First-principles data

crystal & symmetry & system & functional & result \\
\hline
scheelite-type ScVO4 & I41/a & +1.5% biaxial strain in the (001) plane & r2SCAN+rVV10 & total energy per atom referenced to zero strain 5.015 meV atom⁻¹; average in-plane stress (tensile positive) 5.050 GPa \\
BaAl2Se2Te2 & Cccm & uniaxially strained by +2% along [100], zero transverse strain & r2SCAN & total energy per atom referenced to zero strain 2.903 meV atom⁻¹; uniaxial stress (+ tensile, − compressive) 1.398 GPa \\
Be2Zn2TeSe3 & Pm & +2% biaxial strain in the (100) plane & r2SCAN+SOC & total energy per atom referenced to zero strain 7.483 meV atom⁻¹; average in-plane stress (tensile positive) 2.731 GPa \\
indium gallium aluminum nitride InGaAlN3 & Cm & +0.8% (010) biaxial strain & SevenNet-0 (machine-learned potential) & total energy per atom referenced to zero strain 1.733 meV atom⁻¹; average in-plane stress (tensile positive) 2.727 GPa \\